First-principles data

an N dangling bond (backed by two Si) near the interface of Si3N4 on Si(001), 0.6 Å into the amorphous Si3N4 from interface 2 by DFT (r2SCAN) (remark: one site in one model; shallow levels aren't counted) → stable charge state throughout the Si band gap -1 e
gas-phase dissociative electron attachment e⁻ + (SiH2O)3 → H5O3Si3⁻ (SMILES O1[SiH]O[SiH2]O[SiH2]1) + H, parent molecule: cyclotrisiloxane by r2SCAN-D4//ωB97X-D3(BJ) (remark: not checked against measurements) → 0 K thermochemical threshold energy 2.25 eV
monoclinic IGZO (P2/m), substitutional Mg on the Zn site (Mg_Zn), Ga and Zn ordered in rows, charge 0, Cs symmetry, atom: the defect's Mg, with 5 O as neighbours by DFT (r2SCAN) → largest principal self-force constant with all other atoms frozen 14.7 eV/Å², middle eigenvalue of the on-site force-constant matrix with all other atoms held fixed 14.4 eV/Å², smallest eigenvalue of the on-site force-constant matrix with all other atoms held fixed 10.4 eV/Å²
tetragonal Al₃Hf (I4/mmm), off-center substitutional Cl at the Hf site, TiAl3 prototype, Pearson symbol tI8 by LAK + defect scattering theory (remark: not checked against measurements) → direction-averaged residual resistivity per atomic percent in the dilute limit 43.4 μΩ cm per at.%
a-Al₂O₃ surface covered with fluorine at 7.2 atoms/nm², reaction F* + RuO4 → RuO4F* (bound by one of its O in the place of that F), surface cell area 1.11 nm² by r2SCAN+rVV10 (remark: not checked against measurements; one patch of a glass that a learned potential made; the slab has a lower form) → ΔEr for forming the adsorbed products from the non-interacting reactants -0.24 eV
freestanding ZrO₂ membrane with (011) faces and 8 cation layers, derived from the polar oIII polymorph (Pca2_1), P along c, 1 Cl⁻ added to the P+ surface and 1 H⁺ to the P− surface per 38 Å² by one-shot HSE06 on r2SCAN+rVV10 orbitals and geometries (remark: not checked against measurements; sensitive to the arrangement of H; the k-mesh can miss a band edge) → electron affinity from the bulk CBM at the positive polar surface 3.88 eV, electron affinity from the bulk CBM at the negative polar surface 1.26 eV
gas-phase ion-pair formation e⁻ + MgEt(OH) → MgEt⁺ + OH⁻ + e⁻ by ωB97M-V//ωB97X-D3(BJ) (remark: not checked against measurements) → 0 K thermochemical threshold energy 9.41 eV
amorphous HfO₂ film with Ti₃AlC(001) top and bottom electrodes, model's only Al atom bonded to four Ti and two O in the electrode in a stack by PBEsol on r2SCAN geometries (remark: atoms' shifts narrowly missed their lab check; one small model of the interface; the stack's own moments are left out; the frozen core made Al's shifts 12% off in test molecules) → initial-state Al 2p CLS vs. the electrode-interior average 0.33 eV
amorphous In-Ga-Zn-O (In:Ga:Zn = 1:1:2), O atom (neighbours Zn at 1.95 Å (which has 5 O), Zn at 1.96 Å (4 O), Zn at 2.07 Å (4 O), In at 2.20 Å (4 O); 3.38 Å from the defect) at an O vacancy (charge 0; the missing O was bonded to 2 In and 2 Zn; nearest metals Zn at 1.7 Å, In at 1.7 Å, In at 2.3 Å, Zn at 3.0 Å and Ga at 3.5 Å) by LAK ΔSCF on r2SCAN geometries (remark: not checked against measurements; a learned potential made the glass; the structure isn't a minimum in HSE06) → O 1s core-level shift (CLS) from the mean O binding energy in the pristine film -0.10 eV
gaseous MnCl2⁺, quintet, cation of: manganese dichloride by ωB97X-D3(BJ) → ZPVE 0.062 eV
α-quartz SiO2 (P3221), Au on Si's site, charge -2, spin 1/2, about C1 symmetry, nucleus: Au with 4 O at 1.97 to 2.38 Å, part of the defect and with the most spin by DD-PBE0 on HSE06 geometries (remark: transition-metal guests' couplings missed their lab check; the orbital term is left out, and may be large) → isotropic HFCC of gold-197 436 MHz, axial hyperfine constant b of the ¹⁹⁷Au nucleus (where A∥ = a + 2b) 21.1 MHz
CH₃OH* → CH₃O* + H* on Mo(110) precovered with 10.7 F/nm², supercell area of 1.12 nm² by harmonic transition-state theory on RPBE//rev-vdW-DF2 (remark: the layer has a lower arrangement that the search missed; the barrier may be too high, as the path starts above the reactants' lowest state; counts from the reactant's rearranged layer; the top may be too high, as its layer is in a higher form than the reactant's) → base-10 logarithm of the per-site reverse rate constant in s⁻¹ at 300 °C and unit coverages -5.5
reaction [Ni(H₂O)₆]²⁺ + C₈H₄O₄²⁻ ⇌ [Ni(C₈H₄O₄)(H₂O)₅] + H₂O in aqueous solution, ligand, in any protonation state: phthalate by r2SCAN-D4/SMD//B3LYP-D4 with 12 explicit outer waters (remark: the same calculation in ωB97M-V/SMD missed its lab check; the method's mean absolute error on like measurements is 1.9 log units) → binding constant expressed as log10 K at 25 °C 8.2
tetragonal CaPd₂As₂ (I4/mmm), r2SCAN-relaxed structure by r2SCAN + Boltzmann transport with a constant mean free path (remark: this method missed its lab check; the bands' parts of the mean Hall coefficient nearly cancel, so unequal scattering could change even its sign) → effective carrier density derived from the magnitude of the averaged Hall coefficient at 295 K 15.1 ×10²² cm⁻³, carrier Hall mobility normalised to a mean free path of 1 nm at 295 K 0.289 cm2/V·s
CH₂OH* → CHOH* + H* on Al/Ni-terminated NiAl(110) by harmonic transition-state theory on r2SCAN+rVV10//rev-vdW-DF2 (remark: the same calculation in rev-vdW-DF2 missed its lab check on barriers) → log10 kf(200 °C) in s⁻¹ 6.1, log10 kf(300 °C) in s⁻¹ 7.2, log10 kf(400 °C) in s⁻¹ 8.0, base-10 logarithm of the per-site reverse rate constant in s⁻¹ at 300 °C and unit coverages 8.5
gas-phase reaction As(OEt)3 + HF → AsF(OEt)2 + EtOH by ωB97M(2)//PBE0-D3(BJ) (remark: not checked against measurements; the barrier from the reactants' complex may be much higher) → enthalpy of activation at 298 K (one step, relative to separated reactants) 50.0 kJ mol⁻¹